Co(CO)₄* → Co(CO)₃* + CO* on H-precovered (4.4 nm⁻²) Al/Co-terminated CoAl(110), 0.91 nm² of surface per periodic cell; harmonic transition-state theory on r2SCAN+rVV10//rev-vdW-DF2 (remark: the same calculation in rev-vdW-DF2 missed its lab check on clean surfaces' barriers; the slab's lower magnetic state isn't used; may be too fast, as any rise to the separated fragments isn't counted); log10(reaction probability per collision from the gas) at 300 °C, site blocking by the layer ignored: 0.0